First-principles data

r²SCAN+rVV10 run on planar-constrained hexagonal h-Al0.67Sc0.33N with 4.17% of the cations replaced by Mg and 4.17% by Si, cell and ions relaxed to zero stress, single Al28Sc16Si2Mg2N48 SQS cell finished: Bader charge of Al (average) = 2.51 e, Bader charge of Sc (average) = 1.88 e, Bader charge of Si (average) = 3.10 e, Bader charge of Mg (average) = 1.70 e, Bader charge of N (average) = -2.29 e
PBEsol run on individual Y atom on the (10-10) surface of Ru finished: shortest adatom–Ru bond length at the global-minimum site = 2.52 Å, height above the topmost atom of the clean surface at the most stable adsorption site = 1.74 Å, Bader charge at the most stable site = 1.36 e, size of the adatom's Hirshfeld spin moment at its lowest-energy binding site = 0.00 Bohr magnetons
PBEsol on r²SCAN+rVV10 geometries run on Pd(110)/wz-Al0.67Sc0.33N(0001)/Pd(110) heterostructure under short-circuit conditions, 8 cation layers thick, ordered alloy with minority cations in zigzag chains, fcc Pd strained to match the film, abrupt interfaces, single domain (remark: the same calculation in r2SCAN+rVV10 missed its lab check; the electrode is strained by up to 5.6%; an electrode reconstructed; includes any change in the interface's bonding) finished: n-type SBH difference between polarization states (away from minus toward the electrode) = 0.70 eV
HISS run on defect complex of N_O and H near the interface of amorphous Al2O3 on amorphous InGaZnO4, 6.5 Å into the a-InGaZnO4 from interface 1 (remark: one site in one model; a metastable level in HSE06; the passivant doesn't stay bonded at the defect; the same calculation in HSE06 missed its lab check) finished: +1/0 trap level above the valence band edge of amorphous InGaZnO4 = 1.73 eV
LAK on r²SCAN geometries run on am-Ga2O3, H atom (of a hydroxyl; nearest O at 0.983 and 1.81 Å; its O has Ga at 1.87 Å (which has 4 O), Ga at 1.98 Å (5 O)) at interstitial H (charge +1; as a hydroxyl; nearest metals Ga at 2.4 Å, Ga at 2.5 Å, Ga at 2.8 Å, Ga at 3.0 Å and Ga at 3.1 Å) (remark: such values missed their lab check, which had only other elements; a learned potential made the glass; includes a lasting rearrangement of the glass) finished: C_Q (e²qQ/h) of ²H = 0.237 MHz, EFG tensor asymmetry = 0.07
r²SCAN+rVV10 run on clean rutile-type SnO2(110), etch step *Sn + *OH + HBr(g) → *Sn-Br + H2O(g) (HBr turning OH into H2O; once the site has reacted with 1 HBr), simulation cell of 1.29 nm² (remark: not checked against measurements; a better way to the gas may need less; sensitive to the slab's thickness) finished: E_des of the gaseous product = 2.22 eV
PBEsol on r²SCAN geometries run on molybdenum phosphide (P-6m2), Rh solute, rich limits from the elemental reference phases or the onset of spontaneous vacancy formation, neglecting secondary compound phases (remark: not checked against measurements) finished: equilibrium interstitial diffusion activation energy Q in the Mo-rich limit, measured from its lowest-energy site = 5.30 eV, equilibrium interstitial diffusion activation energy Q in the P-rich limit, measured from its lowest-energy site = 6.83 eV
r²SCAN on r²SCAN+rVV10 geometries run on bare α-quartz SiO2(0001), closed by siloxane bridges, surface Si atom (bonded to 4 O, and to O of the adsorbate; 0.3 Å below the adsorbate-free surface's top heavy atom) beside intact adsorbed AlMe2(OiPr), surface concentration Γ = 0.70 nm⁻² finished: ground-state QTAIM charge of Si = 3.24 e, Bader charge of Si with the core hole (hole charge included) = 3.44 e
rev-vdW-DF2 run on reaction AlH(CH3)2* → Al(CH3)2* + H* on Al-terminated γ-TiAl(110) precovered with 17.5 Al per nm², in-plane cell area 1.37 nm² (remark: this method missed its lab check on clean surfaces' barriers) finished: apparent activation energy relative to the gas-phase reactant = -0.86 eV, transition-state destabilisation relative to the clean surface, both energies referenced to the gas (positive = less stable) = 0.69 eV
RPBE//rev-vdW-DF2 run on reaction Zr(MeCp)(CH3)* → Zr(CH3)* + (MeCp)* on Al-terminated D023-ZrAl3(110) (remark: this method puts whole depositions too far uphill) finished: reaction energy at infinite separation of the adsorbed species = 1.26 eV
HSE06 on r²SCAN geometries run on amorphous In-Zn oxide (In:Zn = 1:1), In atom (bonded to 4 O; 3.84 Å from the defect) at an O vacancy with one H 2.0 Å away (charge -1; as H on metal; the missing O was bonded to 3 In and 1 Zn; the metals nearest to the vacant site are Zn at 1.5 Å, In at 2.0 Å, In at 2.3 Å, In at 2.8 Å and In at 3.0 Å) (remark: such values missed their lab check, which had only other elements; a learned potential made the glass; it may ionize in a larger cell; metals trap two of the electrons, and in HSE06 such forms are almost never as stable as charge +1) finished: ¹¹⁵In quadrupolar coupling constant C_Q = 336 MHz
TASK on r²SCAN geometries run on cubic SrTiO3 (Pm-3m) with Nb on 12.5% of the Ti sites (2.1×10²¹ cm⁻³), periodic array of neutral dopants, at the undoped r2SCAN lattice, no spin-orbit coupling (remark: the same calculation in HSE06 missed its lab check; forms that distort the whole host were lower) finished: electron effective mass from the plasma frequency (undoped host, rigid bands, same n) = 0.803 m0, bare plasma frequency ωp of the pristine host under rigid-band n-type doping to the same carrier density = 1.90 eV
r²SCAN+rVV10 on rescaled r²SCAN geometries run on molybdenum disilicide (I4/mmm), bound S–vacancy pair, with the vacancy on the Si site,, S coordinated by 5 Mo and 9 Si (remark: not checked against measurements) finished: ZPE-uncorrected E_bind(S_i–vacancy) with attraction taken as positive = 7.40 eV, energy released when the vacancy captures an interstitial S atom (positive if exothermic, with r²SCAN zero-point correction) = 7.42 eV
HSE06 run on zinc blende Si0.5Ge0.5, cadmium-on-silicon substitution, an ordered alloy, charge -1, spin 1/2, about Cs symmetry, nucleus: Ge with 4 Si at 2.39 to 2.40 Å, 3.79 Å from the atom with the most spin (remark: sensitive to the k-mesh; the isotropic part lacks core polarization) finished: ⁷³Ge A-tensor principal component with the smallest absolute value = -4.39 MHz, ⁷³Ge A-tensor principal component (second largest in magnitude) = -4.60 MHz, ⁷³Ge principal hyperfine coupling constant (largest in magnitude) = -10.7 MHz
LAK on r²SCAN geometries run on indium zinc oxide (amorphous, 2 In per 1 Zn), O atom (bonded to 4 In; 3.02 Å from the defect) at an O vacancy holding one H (charge +1; as H on metal; the missing O was bonded to 4 In and 1 Zn; nearest metals Zn at 2.1 Å, In at 2.3 Å, In at 2.3 Å, In at 2.5 Å and In at 2.7 Å) (remark: such values missed their lab check; a learned potential made the glass) finished: C_Q(¹⁷O) = 2.88 MHz
r²SCAN run on amorphous indium gallium zinc oxide with an atomic ratio of In:Ga:Zn = 1:1:2, H atom (of a hydroxyl; nearest O at 0.973 and 1.82 Å; its O has Zn at 2.04 Å (which has 5 O), Ga at 2.10 Å (5 O), Zn at 2.15 Å (5 O)) at interstitial H (charge -1; as a hydroxyl; nearest metals Zn at 2.5 Å, Ga at 2.5 Å, Zn at 2.6 Å, Ga at 2.7 Å and Zn at 2.8 Å) (remark: such values missed their lab check, which had only other elements; a learned potential made the glass; metals trap two of the electrons, and in HSE06 such forms are almost never as stable as charge +1; includes a lasting rearrangement of the glass) finished: C_Q (e²qQ/h) of ²H = 0.262 MHz, EFG tensor asymmetry = 0.03
ωB97M-V//ωB97X-D3(BJ) run on the reactant complex of the gas-phase ligand exchange Ga(CH3)3 + Si(CH3)3(N(CH3)2) → Ga(N(CH3)2)(CH3)2 + Si(CH3)4, singlet (remark: not checked against measurements) finished: enthalpy change from the free reactants at 298 K = -75.7 kJ mol⁻¹
HSE06 on r²SCAN geometries run on amorphous In-Ga oxide (In:Ga = 1:1), In atom (bonded to 5 O; 3.63 Å from the defect) at interstitial H (charge +1; as a hydroxyl; nearest metals Ga at 2.4 Å, In at 2.6 Å, In at 2.6 Å, In at 2.7 Å and In at 2.9 Å) (remark: such values missed their lab check, which had only other elements; a learned potential made the glass) finished: ¹¹⁵In quadrupolar coupling constant C_Q = -175 MHz
r²SCAN run on amorphous In-Zn oxide (In:Zn = 1:5), O atom (bonded to 2 In and 2 Zn; 2.86 Å from the defect) at an O vacancy (charge 0; the missing O was bonded to 4 Zn; nearest metals Zn at 1.6 Å, Zn at 1.7 Å, Zn at 1.8 Å, Zn at 2.5 Å and In at 3.0 Å) (remark: such values missed their lab check; a learned potential made the glass; it may ionize in a larger cell) finished: C_Q(¹⁷O) = 2.72 MHz, EFG tensor asymmetry = 0.37
HSE06 run on interstitial C near the interface of Si4O5N2 on Si(001), 0.7 Å into the Si from interface 2, bonded to 1 H + 3 Si at charge +2, bonded to 3 Si at charge -2 (remark: one site in one model; includes a wider rearrangement of the stack; its rebonding leaves an atom further out short of a bond; the defect moves or rebonds away from this site; this method missed its lab check) finished: effective correlation energy U for defect charge q = 0 = 0.98 eV
HSE06 run on N_O near the a-HfO2/a-In3GaZn2O8 interface, 0.5 Å from interface 1 in a-HfO2, coordinated by 2 Hf, 1 In and 1 Zn (remark: one site in one model; a metastable level; not converged with the cell's size; this method missed its lab check) finished: +2/-1 trap level above the valence band edge of amorphous In3GaZn2O8 = 1.32 eV
r²SCAN run on As on Si's site near the interface of pseudomorphic Si0.75Ge0.25 on Si(001), 2.1 Å inside the Si0.75Ge0.25 layer from interface no. 1, 4-fold Si coordination (remark: one site in one model; shallow levels aren't counted) finished: thermodynamically stable charge state for all Fermi levels in the Si0.75Ge0.25 gap = 1 e
harmonic transition-state theory on optB88-vdW//rev-vdW-DF2 run on dissociation of adsorbed N2O into adsorbed N2 and O on Rh(111) with 1.9 preadsorbed Cp ligands per nm², in-plane cell area 1.57 nm² (remark: the same calculation in rev-vdW-DF2 missed its lab check on clean surfaces' barriers) finished: log10(k1/s⁻¹), forward step, T = 200 °C = 12.8, log10(k1/s⁻¹), forward step, T = 300 °C = 12.8, log10(k1/s⁻¹), forward step, T = 400 °C = 12.9, lg(k_rev/s⁻¹) at 300 °C, site-normalised, unit coverages = -8.6, log10 of the reactive sticking coefficient at 300 °C, neglecting site blocking by the layer = 0.0
r²SCAN run on heavily doped InGaZnO4 (R3m) in which 1.4×10²¹ scandium atoms per cm³ replace 11.1% of the zinc atoms, layered Ga/Zn ordering, periodically repeated neutral impurities, r2SCAN lattice of the pure host crystal, spin-orbit coupling not included (remark: not checked against measurements) finished: EF − EC = 1.306 eV